First-principles data

Crystal & Symmetry & Theory & Remark & Energy of mixing from YCu and ScCu in the Pm-3m structure [meV/atom] \\
\hline
Y3ScCu4 & Im-3m & GGA-PBEsol & doubtful: the cell and its end members may not have kept one structure & 21.64 \\
tetragonal Y-Sc-Cu compound YScCu2 & #123 & WC & doubtful: it includes the strain energy of another functional's geometry & 30.62 \\